In1 Se1 Sm1 Te1 (space group R3m, no. 160), 1 + 1 superlattice by DFT (PBEsol) -> cell volume per atom 30 Å³/atom
Au1 In2 Sb1 Sn2 (space group P2/m, no. 10), 1 + 1 superlattice by DFT-LDA -> near-Fermi-level density of states (DOS, window half-width ≈ 0.4 eV) 0.420 states/eV per atom
Ag1 Cd1 Cu1 S2 Se2 Sn1 (space group C2, no. 5), 1 + 1 superlattice by DFT-LDA -> calculated E_g 0.0 eV
HfTiCo2B6 (space group Amm2), 1 + 1 superlattice by DFT-LDA -> near-Fermi-level density of states (DOS, window half-width ≈ 0.4 eV) 0.278 states/eV per atom
As1 Cu3 P1 Y1 (space group P-3m1, no. 164), 2 + 2 superlattice by hybrid DFT (HSE06) (remark: doubtful: it includes the strain energy of another functional's geometry) -> formation enthalpy -0.7 eV/atom
In3Ga3As2Sb4 (space group C222), 1 + 1 superlattice by DFT (r2SCAN) -> formation enthalpy 0.0 eV/atom
As1 Rb1 Zn1 (space group P63/mmc, no. 194) by DFT (PBEsol) -> compression modulus 34 GPa
Ag1 Ba1 Pd1 Sb2 (space group P4/nmm, no. 129) by DFT (PBEsol) -> formation enthalpy -0.7 eV/atom
As1 P1 Ru3 (space group P3m1, no. 156), 1 + 1 superlattice by hybrid DFT (HSE06) -> formation enthalpy -0.5 eV/atom
CuNiAlB2 (space group Cmmm), 1 + 1 superlattice by DFT (r2SCAN) -> near-Fermi-level density of states (DOS, window half-width ≈ 0.4 eV) 0.260 states/eV per atom
Mo3Mg (space group Pm-3n) by hybrid DFT (HSE06) -> calculated E_g 0.0 eV
CaCoAuSiGe (space group Imm2), 3 + 3 superlattice by DFT (r2SCAN) -> magnetic moment per atom 0.3 Bohr magnetons per atom